Within HISS, MgZr3Ir2NiAlGa (Pm) (remark: doubtful: it includes the strain energy of another functional's geometry) is found to have a MgZr3Ir2NiAl2–MgZr3Ir2NiGa2 mixing energy (Amm2 endmembers as reference) of -6.480 meV atom⁻¹.